Crystal & Space group & System & Functional & Remark & Result \\
\hline
zincblende gallium phosphide & F$\bar{4}$3m, no. 216 & diffusion of Ga-site In via Ga vacancies, q=-3 & hybrid DFT (HSE06) & The r2SCAN search in 216 sites also met a path whose top is at only about 2.1 eV & migration barrier (in all three dimensions) 2.32 eV; top of the highest hop in which the guest moves 1.70 eV \\
ZnSe & F-43m & B migration by the interstitial mechanism, zinc-blende, charge +1 & hybrid DFT (HSE06) & - & migration barrier (in all three dimensions) 0.79 eV \\
zircon-type hafnium silicate & - & $\mathrm{Au_{i}}$ migration, q=+1 & RPA+ on HSE06's orbitals & this method missed its lab check & migration barrier (along [0 0 1]) 0.12 eV \\
Fe$_{4}$CaRbAs$_{4}$ & P4/mmm, no. 123 & Ca diffusion via vacancies, path: the easiest & r2SCAN on a learned potential's paths & - & migration barrier 0.81 eV \\
rhombohedral lithium tantalate & R3c, no. 161 & $\mathrm{Ca_{i}}$ migration, q=+2 & hybrid DFT (HSE06) & In r2SCAN the search met a form with two or more host atoms on other elements' sites, 3.2 eV under the path's top & migration barrier (in all three dimensions) 4.60 eV \\
diamond-cubic carbon & - & $\mathrm{W_{i}}$ migration, q=0 & DFT (r2SCAN) & - & migration barrier (in all three dimensions) 4.09 eV \\
tetragonal strontium titanate & - & Sr diffusion via vacancies, q=-2 & DFT (r2SCAN) & In 80 sites r2SCAN's value is 4.21 eV, so it may not be converged with the cell's size; not checked against measurements & migration barrier (one hop, over the shortest distance, 3.90 Å) 3.98 eV \\
zincblende zinc sulfide & F$\bar{4}$3m, no. 216 & $\mathrm{Na_{i}}$ migration, q=+1 & hybrid DFT (HSE06) & - & migration barrier (in all three dimensions) 0.98 eV \\
zincblende aluminum arsenide & F$\bar{4}$3m, no. 216 & $\mathrm{Ru_{i}}$ migration, q=0, unpaired electrons: 2 & hybrid DFT (HSE06) & - & migration barrier (in all three dimensions) 1.46 eV \\
rocksalt titanium carbide & Fm$\bar{3}$m, no. 225 & diffusion of C-site B via C vacancies & DFT (r2SCAN) & - & migration barrier (in all three dimensions) 2.35 eV; top of the highest hop in which the guest moves 2.32 eV \\
defect chalcopyrite zinc indium telluride & - & Zn diffusion via vacancies, ion charge: 2, path: the easiest & HSE06 on a learned potential's paths & - & migration barrier 1.31 eV \\
ordered zincblende In$_{0.5}$Ga$_{0.5}$As & - & $\mathrm{Cr_{i}}$ migration, q=+1, unpaired electrons: 5 & DFT (r2SCAN) & - & migration barrier (within the (0 0 1) plane) 0.38 eV \\
4H-silicon carbide & - & $\mathrm{Zr_{i}}$ migration, q=+4 & DFT (r2SCAN) & this method missed its lab check & migration barrier (within the (0 0 1) plane) 1.76 eV \\
Cr3Ge & Pm-3n & Cr migration by the vacancy mechanism, path: the easiest & r2SCAN on a learned potential's paths & - & migration barrier 0.99 eV \\
wurtzite aluminum nitride & - & $\mathrm{S_{i}}$ migration, q=0 & DFT (r2SCAN) & this method missed its lab check & migration barrier (in all three dimensions) 1.33 eV \\
diamond-cubic silicon & Fd$\bar{3}$m, no. 227 & $\mathrm{Zr_{i}}$ migration, q=+1, unpaired electrons: 3 & hybrid DFT (HSE06) & If the spin changes on the way, to 1 unpaired electrons, the barrier in r2SCAN could be as low as 2.15 eV; If the spin changes on the way, to 1 unpaired electrons, the barrier in HSE06 could be as low as 2.20 eV & migration barrier (in all three dimensions) 2.64 eV \\
bixbyite indium oxide & - & $\mathrm{Ta_{i}}$ migration, q=+5 & RPA+ on HSE06's orbitals & In r2SCAN a form with the displaced host atom further from the guest, or the host further rearranged, lies up to 1.2 eV below the lowest compact form; this method missed its lab check & migration barrier (in all three dimensions) 1.61 eV \\
hexagonal boron nitride & - & $\mathrm{Mo_{i}}$ migration, q=+2, unpaired electrons: 2 & RPA+ on r2SCAN's orbitals & this method missed its lab check & migration barrier (within the (0 0 1) plane) 1.57 eV \\
monoclinic zirconia & P2$_{1}$/c, no. 14 & $\mathrm{K_{i}}$ migration, q=+1 & DFT (r2SCAN) & - & migration barrier (along [0 1 0]) 2.07 eV; upper bound on the migration barrier (within the (-1 0 2) plane) 2.17 eV; upper bound on the migration barrier (in all three dimensions) 2.47 eV \\
zincblende gallium arsenide & F$\bar{4}$3m, no. 216 & $\mathrm{Zn_{i}}$ migration, q=+2 & DFT (r2SCAN) & - & migration barrier (in all three dimensions) 0.44 eV \\
SiO2 & - & S migration by the vacancy mechanism, α-quartz, on O's site, paired with a vacancy of O, charge 0 & CCSD(T) embedded in RPA+ & At the highest saddle the closed shell isn't the lowest electronic state; A doubles amplitude reaches 0.19, so one determinant may be a poor start; this method missed its lab check & migration barrier (along [0 0 1]) 5.25 eV \\
rutile germanium dioxide & - & $\mathrm{Ar_{i}}$ migration, q=0 & RPA+ on HSE06's orbitals & this method missed its lab check & migration barrier (along [0 0 1]) 0.17 eV \\
HfO2 & P21/c & Cu migration by the interstitial mechanism, monoclinic, charge +1 & hybrid DFT (HSE06) & - & migration barrier (within the (1 0 0) plane) 1.90 eV \\
CaF2 & Fm-3m & Na migration by the interstitial mechanism, fluorite-type, charge +1 & hybrid DFT (HSE06) & - & migration barrier (in all three dimensions) 2.49 eV \\